BaAg$_2$Bi$_2$ in I4/mmm by r²SCAN+rVV10 => interband ε2 (0.5 eV) 18, interband ε2 (0.75 eV) 18, interband ε2 (1 eV) 21, interband ε2 (1.25 eV) 22, interband ε2 (1.5 eV) 17, interband ε2 (2 eV) 12
BiTi$_4$S$_8$ in C2 by HSE06 => theoretical band gap 0.97 eV
CaZrAs in P4/nmm by r2SCAN => energy of formation -1.07 eV/atom
CsMgP in P4/nmm by r²SCAN+rVV10 => mean Bader charge (Cs) 0.68 e, mean Bader charge (Mg) 1.60 e, mean Bader charge (P) -2.28 e
CaNbVO$_6$ in P$\bar{3}$1c by r2SCAN => nearest neighbours (V–O) 1.87 Å, nearest neighbours (Nb–O) 1.98 Å, nearest neighbours (Ca–O) 2.38 Å
CeTiGe in P4/nmm by r2SCAN => density 6.35 g/cm³
MgTa$_4$Ru$_5$ in P4/mmm by r2SCAN => volume 15.7 Å³/atom
GdMn$_3$V$_4$O$_{12}$ in R$\bar{3}$ by r²SCAN+U => field gradient Vzz (Gd) -2.18 ×10²¹ V/m², field gradient's asymmetry (Gd) 0.00, quadrupole coupling size (Gd) 66.9 MHz, highest NQR line (Gd) 33.5 MHz, field gradient Vzz (Mn) 11.1 ×10²¹ V/m², field gradient's asymmetry (Mn) 0.36
Nb3Rh2Pd in P4/mmm by r2SCAN => electrons per atom (filled shells, Nb 4d) 4.1, band centre from the Fermi level (filled shells, Nb 4d) -2.37 eV, electrons per atom (filled shells, Rh 4d) 8.2, band centre from the Fermi level (filled shells, Rh 4d) -3.01 eV, electrons per atom (filled shells, Pd 4d) 9.2, band centre from the Fermi level (filled shells, Pd 4d) -3.70 eV
C$_5$H$_6$BiCl$_4$N in Cc by r²SCAN+rVV10 => field gradient Vzz (N) 1.45 ×10²¹ V/m², field gradient's asymmetry (N) 0.91, quadrupole coupling size (N) 0.719 MHz, highest NQR line (N) 0.702 MHz, field gradient Vzz (Bi) 18.8 ×10²¹ V/m², field gradient's asymmetry (Bi) 0.38
Ba5OS4 in I4 by r²SCAN+rVV10 => field gradient Vzz (O) -0.44 ×10²¹ V/m², field gradient's asymmetry (O) 0.00, quadrupole coupling size (O) 0.270 MHz, highest NQR line (O) 0.081 MHz, field gradient Vzz (S) -1.15 ×10²¹ V/m², field gradient's asymmetry (S) 0.33
Rb$_3$Na$_3$CdI$_8$ in R$\bar{3}$m by r²SCAN+rVV10 => mean Bader charge (Rb) 0.82 e, mean Bader charge (Na) 0.87 e, mean Bader charge (Cd) 0.93 e, mean Bader charge (I) -0.75 e
Ce2ZrS5 in Pnma by r2SCAN => mean Bader charge (Ce) 1.89 e, mean Bader charge (Zr) 2.19 e, mean Bader charge (S) -1.19 e
RhIr$_3$ in I4/mmm by r2SCAN => unscreened plasma energy of free electrons 9.14 eV, least unscreened plasma energy over polarisations 8.52 eV, plasmonic quality −ε1/ε2 at 633 nm 0.69, sunlight absorbed by an opaque piece 19 %, daylight through a 10 nm film 9 %, width of hyperbolic range 0.00 eV
Rb$_2$AuI$_5$ in I4mm by r²SCAN+rVV10 => mean electron mass 0.26 m_e
AgCr5S8 in P21/m by r2SCAN => electron density of states mass 3.0 m_e, effective density of conduction states at 300 K 1.3e+20 per cm³, distance to the next conduction band of its spin 0.04 eV, hole mass 2.3 m_e, hole density of states mass 2.8 m_e, effective density of valence states at 300 K 1.2e+20 per cm³